DFT results

substitutional defect Cd_Sn in an unsupported 1T-SnS$_{2}$ sheet one monolayer thick by dielectric-dependent range-separated hybrid r²SCAN (remark: one charge is never the lowest in HSE06 (negative U); such values missed their lab check) => (−1/0) acceptor level above the valence band 2.15 eV, (−1/0) acceptor level below the conduction band 1.43 eV, CTL (0/-1) w.r.t. vacuum -5.87 eV, (−2/−1) double acceptor level above the valence band 2.36 eV, (−2/−1) double acceptor level below the conduction band 1.23 eV, CTL (-1/-2) w.r.t. vacuum -5.67 eV
tetragonal (P42/nmc) ZrO2 with Sn on 25% of the cation sites, stress-free, one quasi-random Zr24Sn8O64 cell by r²SCAN+rVV10 (remark: not checked against measurements; the tetragonal cell is distorted, and is tetragonal only on average) => B$_{H}$ 172 GPa, shear modulus (Voigt–Reuss–Hill average) 67 GPa
the gas-phase dissociative ionization e⁻ + YH2(OH) → YH2⁺ + OH + 2 e⁻ by ωB97M-V//ωB97X-D3(BJ) (remark: not checked against measurements) => thermodynamic energy threshold E$_{thr}$ at 0 K 11.81 eV
Al(N(CH3)2)3 adsorbed on Al-terminated RuAl(100) by detailed balance with unit sticking on rev-vdW-DF2 (remark: this method missed its lab check on binding energies) => log10(k$_{d}$/s⁻¹) for desorption at 200 °C -10.9, log10(k$_{d}$/s⁻¹) for desorption at 300 °C -5.5, log10(k$_{d}$/s⁻¹) for desorption at 400 °C -1.8
Ge dangling bond backed by two Ge atoms and one Si atom near the interface of SiO$_{2}$ on Si$_{0.25}$Ge$_{0.75}$(001) at its own lattice constant, distance from interface 2 into the Si$_{0.25}$Ge$_{0.75}$: 0.5 Å by HISS (remark: one site in one model; the same calculation in HSE06 failed its lab check on Si and SiC) => defect effective U parameter centered on charge state 0 0.95 eV
gas-phase DEA reaction H$_{2}$NCH$_{2}$CH$_{2}$NH$_{2}$ + e⁻ → NH$_{2}$CHCH$_{2}$NH$_{2}$⁻ + H, parent molecule: ethylenediamine by PBE0-D3(BJ)//ωB97X-D3(BJ) (remark: not checked against measurements) => thermodynamic energy threshold E$_{thr}$ at 0 K 3.95 eV
bare beta-Si$_{3}$N$_{4}$ (0001), band of the N-C stretch of CH3 bonded to N (mixed with the C-C stretch of CH3 bonded to C; skeletal bend at Si bonded to four N; the lower in wavenumber of 2 such; one mode per cell) at the reacting site after the step Hf(NEtMe)4 → Hf(NEtMe)3* + NEtMe*, in-plane cell area of 1.5 nm² by rev-vdW-DF2 (remark: such values missed their lab check in r2SCAN+rVV10; the product may have lower forms) => ω$_{harm}$ 968 cm⁻¹
a regular O atom near the interface of amorphous SiO2 on amorphous InGaZnO4 (model 2), 0.5 Å into the amorphous SiO2 from interface 2, total charge +1, reaction: O-H → H on another O, sought towards the channel's middle by HSE06 hybrid DFT (remark: one path at one site in one model; not checked against measurements) => activation energy for the reverse reaction, E$_{a}$,r 0.11 eV
barium–mercury neutral-atom pair in isolation, lowest electronic state found, relative to the separated-atom limit by scalar-relativistic LDA (remark: not checked against measurements) => interaction energy ΔE$_{int}$ at 0.9 Å 575.2 eV, interaction energy ΔE$_{int}$ at 1 Å 361.8 eV, interaction energy ΔE$_{int}$ at 1.1 Å 230.7 eV, interaction energy ΔE$_{int}$ at 1.2 Å 149.9 eV, interaction energy ΔE$_{int}$ at 1.3 Å 99.12 eV, interaction energy ΔE$_{int}$ at 1.4 Å 66.56 eV
the aqueous equilibrium [Bi(H2O)8]³⁺ + C2H8N2 ⇌ [Bi(C2H8N2)(H2O)5]³⁺ + 3 H2O, ligand, in any protonation state: ethylenediamine by PBE0-D3(BJ)/SMD//B3LYP-D4 with 12 explicit outer waters (remark: the same calculation in ωB97M-V/SMD missed its lab check; the method's mean absolute error on like measurements is 2.2 log units; a structure keeps a stray imaginary mode) => decadic logarithm of the complexation constant at 25 °C 13.0
surface reaction AlCl(ads) → Al(ads) + Cl(ads) on Ru(0001) by harmonic transition-state theory on optB88-vdW//rev-vdW-DF2 (remark: the same calculation in rev-vdW-DF2 missed its lab check on barriers) => log10 k$_{f}$(200 °C) in s⁻¹ 5.7, log10 k$_{f}$(300 °C) in s⁻¹ 6.8, log10 k$_{f}$(400 °C) in s⁻¹ 7.6, log10 of the reverse rate constant in s⁻¹ at 300 °C, per site at unit coverages 9.4, log10 of the reactive sticking coefficient at 300 °C 0.0
Li/Al co-substituted wurtzite ZnO with cation-site fractions of 16.7% Li and 16.7% Al, 0 GPa, Zn$_{32}$Li$_{8}$Al$_{8}$O$_{48}$ quasirandom supercell, single configuration by HSE06 hybrid DFT (remark: not checked against measurements) => electromechanical coupling coefficient k_t² 7.9 %
alpha-quartz SiO$_{2}$ in No. 154, (F$_{\mathrm{i}}$–N$_{\mathrm{O}}$) defect complex, charge -1, C1 symmetry, local vibrational mode: the only one, an asymmetric Si-N-Si stretch, in a phonon gap by r2SCAN meta-GGA => fraction of the mode's kinetic energy localized on the defect's N atom 0.55, squared amplitude of the normalized mass-weighted eigenvector on a Si atom 1.69 Å from the defect N 0.14, kinetic energy distribution (KED) fraction for one oxygen atom in the vicinity of the defect 0.08, squared amplitude of the normalized mass-weighted eigenvector on a Si atom 1.73 Å from the defect F 0.06, tilt of the defect N atom's oscillation direction away from the c-axis 62 degrees
aqueous cleavage of the Si-O bond of Si(OH)2-O in the ring Si(OH)2O(SiH2O) (a cluster model of strained SiO2) by water (helped by H3PO4), 3 additional explicit water molecules, 1 M etchant, associative mechanism by ωB97M-V/C-PCM//B3LYP-D4 (remark: this method missed its lab check; in ωB97M-V/SMD it lies below a neighboring minimum, so is no barrier from that side) => Gibbs free energy of TS2 (Si–O bond cleavage with 3 H transfers) relative to the separated reactants at 25 °C 17.9 kJ mol⁻¹
InGaZnO$_{4}$ in a low-density amorphous state at 5.24 g/cm³, 8 non-hydroxyl O atoms (those within 4 Å of the defect) at interstitial H (charge -1; as a hydroxyl; nearest metals Zn at 2.5 Å, In at 2.7 Å, In at 2.9 Å, Zn at 3.0 Å and In at 3.4 Å) by r2SCAN meta-GGA (remark: not checked against measurements; a learned potential made the glass; the structure isn't a minimum in HSE06; it may ionize in a larger cell; metals trap two of the electrons, and in HSE06 such forms are almost never as stable as charge +1; without the cell's charged background, about 0.2 eV higher per unit of positive charge) => mean O 1s binding energy shift in the initial-state approximation, relative to the same atoms without the defect -0.21 eV
2H-WSe2 in P63/mmc, S on Se's site, with the pure elements as reservoirs by HSE06 hybrid DFT (remark: not checked against measurements) => energy of defect formation with the Fermi level at the gap centre -0.39 eV, preferred defect charge q with the electron chemical potential at mid-gap 0.00 e, energy of formation for net charge 0 with the electron chemical potential at the VBM -0.39 eV
tetragonal HfO$_{2}$:Ga,Ta (P42/nmc, 12.5% Ga and 12.5% Ta relative to all cations), 0 GPa, Hf$_{24}$Ga$_{4}$Ta$_{4}$O$_{64}$ quasirandom supercell, single configuration by r²SCAN+rVV10 (remark: the tetragonal cell is distorted, and is tetragonal only on average) => effective coordination number (ECN) of Ga 4.5, average bond length of Ga 1.913 Å, effective coordination number (ECN) of Hf 6.2, average bond length of Hf 2.111 Å, effective coordination number (ECN) of Ta 5.6, average bond length of Ta 1.987 Å
polar orthorhombic (Pca21) HfO2 with Sr on 3.12% of the cation sites and compensating vacancies on 1.56% of the O sites, (111) film at -1% biaxial strain, one quasi-random Hf31SrO63 cell, uniform polarization reversal with oxygen crossing the cation planes, through Pbcm by HSE06 on r²SCAN+rVV10 geometries => theoretical electronic band gap (at the transition state) 5.00 eV
the gas-phase dissociative ionization e⁻ + IrCp(PF3) → Ir(PF3) + Cp⁺ + 2 e⁻ by r²SCAN-D4//ωB97X-D3(BJ) (remark: not checked against measurements; a ground state's spin is unsure) => thermodynamic energy threshold E$_{thr}$ at 0 K 11.48 eV
F-covered monoclinic ZrO$_{2}$($\bar{1}$11), 18.0 F atoms/nm², reaction Zr(C2H5)2* + F* + Zn(C2H5)2(g) → Zr(C2H5)3* + ZnF(C2H5)(g) at a top Zr atom (originally bonded to already come out onto the surface, 6.4 Å from its site, and has 6 F), rebuilt surface, 1.33 nm² simulation cell by rev-vdW-DF2//r²SCAN+rVV10 (remark: not checked against measurements; includes a rearrangement of the surface; the surface has many rebuilt forms, and lower ones may exist; the surface is metastable, as it has a lower form) => ΔE$_{uptake}$ of the ligand 1.37 eV
wurtzite AlN doped with 25% In on the cation sites, with the dopants aligned in continuous columns along the c axis, unstressed, Al$_{36}$In$_{12}$N$_{48}$ simulation cell, collective (uniform) polarization switching through a layered hexagonal intermediate structure by r2SCAN meta-GGA (remark: not checked against measurements) => energy barrier to polarisation reversal, ΔE$_{b}$ 368.4 meV per formula unit, ΔE between final and initial polarization states, E$_{final}$ − E$_{initial}$, with dopants kept on their original sites -0.1 meV per formula unit, P$_{s}$ = ΔP/2 along the c axis 126.8 μC/cm²
amorphous In-Ga-Zn oxide (In:Ga:Zn = 5:1:3), Zn atom (bonded to 4 O; 3.95 Å from the defect) at an O vacancy (charge +2; the missing O was bonded to 4 In; nearest metals In at 2.2 Å, In at 2.4 Å, In at 2.4 Å, In at 2.4 Å and Zn at 3.6 Å) by r2SCAN meta-GGA (remark: not checked against measurements; a learned potential made the glass; without the cell's charged background, about 0.2 eV higher per unit of positive charge; with the core hole its sign may differ) => Zn 1s binding energy shift without final-state effects, relative to the Zn average in the defect-free film 0.28 eV, defect-induced initial-state shift in the Zn 1s binding energy of the same atom 0.30 eV
amorphous ternary oxide containing indium and zinc in a mole ratio of 5 to 1, O atom (bonded to 5 In; 2.93 Å from the defect) at interstitial H (charge -1; as a hydroxyl; nearest metals In at 2.6 Å, In at 2.7 Å, In at 2.8 Å, In at 2.9 Å and In at 2.9 Å) by r2SCAN meta-GGA (remark: not checked against measurements; a learned potential made the glass; it may ionize in a larger cell; metals trap two of the electrons, and in HSE06 such forms are almost never as stable as charge +1; includes a lasting rearrangement of the glass; without the cell's charged background, about 0.2 eV higher per unit of positive charge; with the core hole its sign may differ) => O 1s binding energy shift without final-state effects, relative to the O average in the defect-free film 0.01 eV, defect-induced initial-state shift in the O 1s binding energy of the same atom 0.00 eV
polar orthorhombic (Pca21) Hf$_{0.5}$Zr$_{0.5}$O$_{2}$ with Gd on 6.25% of the cation sites and compensating vacancies on 1.56% of the O sites, 0 GPa, Hf$_{15}$Zr$_{15}$Gd$_{2}$O$_{63}$ quasirandom supercell, single configuration by DFT-LDA => tr(ε^S)/3 (static, relative) 23.0, κ along the long axis a (static, fixed strain) 20.1, b-axis static k value at fixed strain 24.6, static relative permittivity ε$_{r}$ along the polar c-axis at constant strain 24.4
AlN in No. 186, ordered alloy with Ga substituting for 1 of 4 Al atoms, wurtzite, charge-neutral Al$_{3}$GaN$_{4}$ cell, space group P3m1, Ga occupying entire (0001) planes, (10$\bar{1}$0)[$\bar{1}$2$\bar{1}$0] shear with all other stress components relaxed by r2SCAN meta-GGA => strain perpendicular to the slip plane at a shear strain of 21% 2.8 %, strain perpendicular to the slip plane at a shear strain of 24.5% 3.3 %, strain perpendicular to the slip plane at a shear strain of 26.2% 3.6 %, strain perpendicular to the slip plane at a shear strain of 28% 3.8 %
an adlayer of NH3 on Mo/Si-terminated tetragonal MoSi2(110), 1.25 nm² cell by rev-vdW-DF2 => eΦ at an adsorbate coverage of 0.8 per nm² 3.81 eV, Bader net charge per adsorbed species (mean) at 0.8/nm² 0.08 e, eΦ at an adsorbate coverage of 3.2 per nm² 2.57 eV, Bader net charge per adsorbed species (mean) at 3.2/nm² 0.02 e
Mo/N-terminated β-Mo$_{2}$N(001) with adsorbed MoNI$_{2}$ by rev-vdW-DF2 (remark: some starts fell apart, so it may be short-lived) => shortest adsorbate-surface Mo-Mo bond length 2.43 Å, d$_{min}$(I–Mo), adsorbate I to surface Mo 2.83 Å, d$_{min}$(N–Mo), adsorbate N to surface Mo 2.08 Å, longest intra-adsorbate Mo-I bond length 3.09 Å, Mo–N bond length in the adsorbate 1.82 Å
gas-phase dissociation SiMe(vinyl) → Si(vinyl) + CH3 by ωB97M-V//ωB97X-D3(BJ) (remark: not checked against measurements) => bond dissociation energy D_0 3.21 eV
gas-phase ion-pair formation e⁻ + C6H5F → Ph⁺ + F⁻ + e⁻, parent molecule: fluorobenzene by B2GP-PLYP-D3(BJ)//ωB97X-D3(BJ) (remark: not checked against measurements) => thermodynamic energy threshold E$_{thr}$ at 0 K 10.21 eV
amorphous ternary oxide containing gallium and zinc in a mole ratio of 1 to 2, Zn atom (bonded to 4 O; 2.70 Å from the defect) at an O vacancy (charge 0; the missing O was bonded to 2 Ga and 1 Zn; nearest metals Ga at 1.5 Å, Ga at 1.6 Å, Zn at 2.0 Å, Zn at 2.7 Å and Zn at 3.6 Å) by r2SCAN meta-GGA (remark: not checked against measurements; a learned potential made the glass; with the core hole its sign may differ) => Zn 1s binding energy shift without final-state effects, relative to the Zn average in the defect-free film 0.24 eV, defect-induced initial-state shift in the Zn 1s binding energy of the same atom 0.18 eV
tetragonal PbTiO$_{3}$ in No. 99, Cu$_{\mathrm{i}}$ by r²SCAN with HSE06 band edges (remark: a lower state may be missing) => zero-phonon transition energy for hole capture by the q = +1 defect 1.64 eV, reorganisation energy λ for hole capture by a centre of charge +1 1.09 eV, average phonon energy ⟨ħω⟩ for hole trapping at a defect of charge +1 41 meV, classical hole capture barrier from the configuration coordinate diagram (initial charge +1) 0.07 eV
silicon–phosphorus neutral-atom pair in isolation, lowest-energy state found, μ > 0 for P(δ+) polarity by scalar-relativistic r²SCAN => dipole moment at a separation of 1.5 Å -0.98 D, dipole moment at a separation of 1.6 Å -1.11 D, dipole moment at a separation of 1.8 Å -1.30 D